Simulation summary

We ran RPBE//rev-vdW-DF2 on atomic Si on Ni2Si(100) (δ phase, axes b < a < c, Ni-terminated) precovered with 3.8 SiCl per square nanometre (1.05 nm² surface supercell) (remark: the same calculation in rev-vdW-DF2 missed its lab check on clean surfaces; the surface itself rearranges) and found that its coverage-induced change in adsorption energy from the clean surface (positive if weaker) is 0.03 eV.
When CH3CH(CH3)OH adsorbed on the (0001) surface of ruthenium precovered with 0.6 p-cymene per nm² (1.59 nm² cell, cymene: p-cymene) is calculated with r2SCAN+rVV10//rev-vdW-DF2 (remark: the same calculation in rev-vdW-DF2 missed its lab check on clean surfaces; the clean surface's cell may differ in width), the coverage-induced change in adsorption energy from the clean surface (positive if weaker) is 0.07 eV.
When SiH3 adsorbed on Rh(211) precovered with 1.7 hfac per nm² (1.78 nm² cell, hfac: hexafluoroacetylacetonate) is calculated with rev-vdW-DF2 (remark: this method missed its lab check on clean surfaces; an adsorbed state may be short-lived; a bond is so stretched that an adsorbate may be little more than its pieces; the layer has a lower arrangement that the search missed; the search may have missed a lower arrangement of the layer; the clean surface's cell may differ in width), the coverage-induced change in adsorption energy from the clean surface (positive if weaker) is 0.05 eV.
We ran optB88-vdW//rev-vdW-DF2 on CH2 adsorbed on Mo(110) precovered with 1.1 PhMe per nm² (1.75 nm² surface supercell) (remark: the same calculation in rev-vdW-DF2 missed its lab check on clean surfaces; the clean surface's cell may differ in width) and found that its coverage-induced change in adsorption energy from the clean surface (positive if weaker) is -0.02 eV.
When Si3H8 adsorbed on Co/Si-terminated CoSi(100) precovered with 8.5 Cl per nm² (1.17 nm² cell) is calculated with r2SCAN+rVV10//rev-vdW-DF2 (remark: the same calculation in rev-vdW-DF2 missed its lab check on clean surfaces; the surface itself rearranges; it may split as it lands; an adsorbate has partly split; an adsorbed state may be short-lived; the slab's lower magnetic state isn't used; it binds differently on the clean surface), the coverage-induced change in adsorption energy from the clean surface (positive if weaker) is 3.61 eV.
When Al(CH3)2/Al3Ti(110) (Al-terminated, Al precoverage 17.1 nm⁻²) (1.4 nm² surface supercell) is calculated with RPBE//rev-vdW-DF2 (remark: the same calculation in rev-vdW-DF2 missed its lab check on clean surfaces; an adsorbed state may be short-lived), the coverage-induced change in adsorption energy from the clean surface (positive if weaker) is 0.25 eV.
When Al(CH3CH(CH2)CH3)3 adsorbed on Al-terminated RuAl(100) precovered with 1.2 dmbd per nm² (1.61 nm² cell, dmbd: 2,3-dimethylbutadiene) is calculated with optB88-vdW//rev-vdW-DF2 (remark: the same calculation in rev-vdW-DF2 missed its lab check on clean surfaces; it binds differently on the clean surface), the coverage-induced change in adsorption energy from the clean surface (positive if weaker) is 0.39 eV.
When TaF5 adsorbed on the N(CH3)2-precovered Si-terminated TaSi2(10-12) surface (3.9 N(CH3)2/nm²) (1.53 nm² surface supercell) is calculated with RPBE//rev-vdW-DF2 (remark: the same calculation in rev-vdW-DF2 missed its lab check on clean surfaces; it binds differently on the clean surface), the coverage-induced change in adsorption energy from the clean surface (positive if weaker) is 0.11 eV.